First-principles data

HfZrV2O8 in C222 / GGA-PBEsol / volume 12.2 Å³ per atom
GaAl2 in I4/mmm, no. 139 / PBE+rVV10L / volume 16.9 Å³ per atom